Sc2Pt2Ga (Immm) by DFT (r2SCAN) -> density 10.06 g/cm³, cohesive energy 5.60 eV/atom, states at Fermi level 0.511 per eV per atom
monoclinic Ba$_{5}$(O$_{2}$)$_{4}$(OH)$_{2}$ (#5) by DFT (r2SCAN) -> density 5.24 g/cm³, energy above competing phases 12 meV/atom, cohesive energy 4.58 eV/atom
monoclinic Li$_{4}$MnCr$_{3}$O$_{8}$ (#12) by r2SCAN+U -> density 4.31 g/cm³, energy above competing phases 16 meV/atom
monoclinic Mg$_{2}$Ru$_{5}$Sn$_{2}$Sb (#12) by DFT (r2SCAN) -> density 9.67 g/cm³, energy above competing phases 32 meV/atom, cohesive energy 4.57 eV/atom, states at Fermi level 0.52 per eV per atom
tetragonal Ti$_{2}$MoAl (#123) by DFT-PBE -> density 5.61 g/cm³, cohesive energy 5.41 eV/atom, states at Fermi level 0.64 per eV per atom
orthorhombic LiScZrO$_{4}$ (#62) by DFT (r2SCAN) -> density 4.07 g/cm³, energy above competing phases 67 meV/atom, cohesive energy 6.63 eV/atom
Ta2Nb4Si3 (I4/mcm) by DFT-PBE -> density 9.22 g/cm³, energy above competing phases 26 meV/atom, cohesive energy 7.01 eV/atom, states at Fermi level 0.63 per eV per atom
hexagonal Hf$_{3}$Ir$_{2}$PdAl$_{3}$ (#189) by DFT-PBE -> density 11.85 g/cm³, energy above competing phases -64 meV/atom, cohesive energy 6.20 eV/atom, states at Fermi level 0.33 per eV per atom
orthorhombic TaO$_{2}$I (#63) by DFT (r2SCAN) -> density 7.15 g/cm³, cohesive energy 6.07 eV/atom
CaMgPd (Pnma) by DFT (r2SCAN) -> density 4.23 g/cm³, energy above competing phases -23 meV/atom, cohesive energy 3.23 eV/atom, states at Fermi level 0.40 per eV per atom
Ta4OsSiB2 (I4/mcm) by DFT-PBE -> density 14.78 g/cm³, energy above competing phases 35 meV/atom, cohesive energy 7.88 eV/atom, states at Fermi level 0.42 per eV per atom
monoclinic Cs$_{2}$Tl$_{2}$IrO$_{4}$ (#12) by r2SCAN+rVV10 -> density 7.66 g/cm³, energy above competing phases 50 meV/atom, cohesive energy 3.88 eV/atom